First-principles data

We ran r2SCAN on Sr₂CaMoO₆ (Fm-3m, no. 225) and found that its heat of formation is -2.91 eV/atom.

When Cu₇VAs₄ (C2/c, no. 15) is calculated with PBE, the heat of formation is -0.03 eV/atom.

We ran r2SCAN+rVV10 on Ge₂Sc₂O₅ (P-3m1, no. 164) and found that its heat of formation is -2.28 eV/atom.

We ran PBEsol on TaVRh2 (P4/mmm) and found that its heat of formation is -0.42 eV/atom.

We ran PBE on HfTaTiO₆ (Imm2, no. 44) and found that its heat of formation is -2.86 eV/atom.

As measured, Y2O3 (C-type, Ia-3) has a formation enthalpy of -1905 kJ/mol. When yttrium oxide (Y₂O₃) (P6/mmm, no. 191) (initial structure: P321) is calculated with MACE-MPA-0+D3(BJ) (machine-learned potential), the heat of formation is -3.53 eV/atom.

We ran SCAN on Ga2AlP2Sb (I-4m2) (remark: doubtful: it includes the strain energy of another functional's geometry) and found that its heat of formation is -0.39 eV/atom.

We ran PET-OMAD-S (machine-learned potential) on GaBN₂ (P-4m2, no. 115) and found that its heat of formation is -0.67 eV/atom.

We ran LDA on lutetium monoselenide (LuSe) (P6₃mc, no. 186) and found that its heat of formation is -1.16 eV/atom.

When Pt3Ag (Cmmm) is calculated with PBEsol, the heat of formation is -0.01 eV/atom.

When ordered AlP₀.₆Sb₀.₄ (R3m, no. 160) is calculated with WC, the heat of formation is -0.34 eV/atom.

When La₃AlO₆ (Pm, no. 6) is calculated with SevenNet-l3i5 (machine-learned potential), the heat of formation is -3.26 eV/atom.

We ran BLYP on Ti2MoRu3Si3 (Amm2) and found that its heat of formation is -0.53 eV/atom.

We ran LDA on GeSb₂Se₂Te₂ (I-4m2, no. 119) and found that its heat of formation is -0.06 eV/atom.

We ran SevenNet-0+D3(BJ) (machine-learned potential) on Be₂ZnCd₃O₆ (P1, no. 1) and found that its heat of formation is -1.59 eV/atom.

We ran r2SCAN+D3(BJ) on CuGaCl₄ (P2/m, no. 10) (remark: doubtful: it includes the strain energy of another functional's geometry) and found that its heat of formation is -1.04 eV/atom.